{"compound": "CoAuS2", "space_group": "P63/mmc", "system": "at 300 K", "method": "r²SCAN", "κL ∥ a (within one 100 nm grain) [W m⁻¹ K⁻¹]": 19, "κL along b in a single 100 nm grain [W m⁻¹ K⁻¹]": 19, "intragranular κ_lat along the c axis (grain size 100 nm) [W m⁻¹ K⁻¹]": 11}
{"compound": "CdBeTe2", "space_group": "Pna2_1", "system": "calculated at 300 K", "method": "r2SCAN+rVV10", "κL ∥ a (within one 100 nm grain) [W m⁻¹ K⁻¹]": 2.1, "κL along b in a single 100 nm grain [W m⁻¹ K⁻¹]": 2.7, "intragranular κ_lat along the c axis (grain size 100 nm) [W m⁻¹ K⁻¹]": 2.4}
{"compound": "Cu2ZnSiSeS3", "space_group": "Cm", "system": "at 600 K", "method": "r²SCAN", "κL ∥ a (within one 100 nm grain) [W m⁻¹ K⁻¹]": 1.8, "κL along b in a single 100 nm grain [W m⁻¹ K⁻¹]": 1.7, "intragranular κ_lat along the c axis (grain size 100 nm) [W m⁻¹ K⁻¹]": 1.6}
{"compound": "GdO2", "space_group": "C2/m", "system": "calculated at 600 K", "method": "r²SCAN", "κL ∥ a (within one 100 nm grain) [W m⁻¹ K⁻¹]": 4.6, "κL along b in a single 100 nm grain [W m⁻¹ K⁻¹]": 4.3, "intragranular κ_lat along the c axis (grain size 100 nm) [W m⁻¹ K⁻¹]": 3.4}
{"compound": "Ba3Fe2TeO9", "space_group": "P6_3mc", "system": "calculated at 600 K", "method": "r2SCAN+U", "κL ∥ a (within one 100 nm grain) [W m⁻¹ K⁻¹]": 1.5, "κL along b in a single 100 nm grain [W m⁻¹ K⁻¹]": 1.5, "intragranular κ_lat along the c axis (grain size 100 nm) [W m⁻¹ K⁻¹]": 1.4}
{"compound": "CsCuO", "space_group": "Cmcm", "system": "calculated at 300 K", "method": "r2SCAN+rVV10", "κL ∥ a (within one 100 nm grain) [W m⁻¹ K⁻¹]": 1.0, "κL along b in a single 100 nm grain [W m⁻¹ K⁻¹]": 0.59, "intragranular κ_lat along the c axis (grain size 100 nm) [W m⁻¹ K⁻¹]": 2.4}
{"compound": "MgP", "space_group": "P4_2/mnm", "system": "calculated at 300 K", "method": "r²SCAN", "κL ∥ a (within one 100 nm grain) [W m⁻¹ K⁻¹]": 6.8, "κL along b in a single 100 nm grain [W m⁻¹ K⁻¹]": 6.8, "intragranular κ_lat along the c axis (grain size 100 nm) [W m⁻¹ K⁻¹]": 7.9}
{"compound": "Gd3CdAlS7", "space_group": "P6_3", "system": "calculated at 300 K", "method": "r²SCAN", "κL ∥ a (within one 100 nm grain) [W m⁻¹ K⁻¹]": 0.94, "κL along b in a single 100 nm grain [W m⁻¹ K⁻¹]": 0.94, "intragranular κ_lat along the c axis (grain size 100 nm) [W m⁻¹ K⁻¹]": 1.4}
{"compound": "lithium calcium germanate", "space_group": "I-42m", "system": "calculated at 300 K", "method": "r²SCAN", "κL ∥ a (within one 100 nm grain) [W m⁻¹ K⁻¹]": 6.6, "κL along b in a single 100 nm grain [W m⁻¹ K⁻¹]": 6.6, "intragranular κ_lat along the c axis (grain size 100 nm) [W m⁻¹ K⁻¹]": 4.2}
{"compound": "ZnTeO4", "space_group": "C2/c", "system": "calculated at 600 K", "method": "r²SCAN", "κL ∥ a (within one 100 nm grain) [W m⁻¹ K⁻¹]": 2.8, "κL along b in a single 100 nm grain [W m⁻¹ K⁻¹]": 1.7, "intragranular κ_lat along the c axis (grain size 100 nm) [W m⁻¹ K⁻¹]": 3.5}
{"compound": "Hf5Te4", "space_group": "I4/m", "system": "at 600 K", "method": "r²SCAN", "remark": "metallic, and in good metals electrons carry most of the heat; by PBEsol, their part is 12 W/(m K) at 300 K; the lattice part leaves out scattering by electrons, so may be too high", "κL ∥ a (within one 100 nm grain) [W m⁻¹ K⁻¹]": 1.2, "κL along b in a single 100 nm grain [W m⁻¹ K⁻¹]": 1.2, "intragranular κ_lat along the c axis (grain size 100 nm) [W m⁻¹ K⁻¹]": 1.9}
{"compound": "Tm2OS2", "space_group": "P21/c", "system": "at 300 K", "method": "r²SCAN", "κL ∥ a (within one 100 nm grain) [W m⁻¹ K⁻¹]": 2.2, "κL along b in a single 100 nm grain [W m⁻¹ K⁻¹]": 2.8, "intragranular κ_lat along the c axis (grain size 100 nm) [W m⁻¹ K⁻¹]": 2.6}
{"compound": "CaAu2(SO4)4", "space_group": "C2/m", "system": "calculated at 300 K", "method": "r²SCAN", "κL ∥ a (within one 100 nm grain) [W m⁻¹ K⁻¹]": 1.0, "κL along b in a single 100 nm grain [W m⁻¹ K⁻¹]": 3.8, "intragranular κ_lat along the c axis (grain size 100 nm) [W m⁻¹ K⁻¹]": 1.2}
{"compound": "Si(SeO3)2", "space_group": "P2_1/c", "system": "calculated at 600 K", "method": "r²SCAN", "κL ∥ a (within one 100 nm grain) [W m⁻¹ K⁻¹]": 6.3, "κL along b in a single 100 nm grain [W m⁻¹ K⁻¹]": 3.1, "intragranular κ_lat along the c axis (grain size 100 nm) [W m⁻¹ K⁻¹]": 4.8}
{"compound": "silicon ditelluride", "space_group": "I-42d", "system": "calculated at 600 K", "method": "r2SCAN+rVV10", "κL ∥ a (within one 100 nm grain) [W m⁻¹ K⁻¹]": 1.2, "κL along b in a single 100 nm grain [W m⁻¹ K⁻¹]": 1.2, "intragranular κ_lat along the c axis (grain size 100 nm) [W m⁻¹ K⁻¹]": 1.4}
{"compound": "CaLa2PtO6", "space_group": "P2_1/c", "system": "calculated at 600 K", "method": "r²SCAN", "κL ∥ a (within one 100 nm grain) [W m⁻¹ K⁻¹]": 1.6, "κL along b in a single 100 nm grain [W m⁻¹ K⁻¹]": 1.5, "intragranular κ_lat along the c axis (grain size 100 nm) [W m⁻¹ K⁻¹]": 1.6}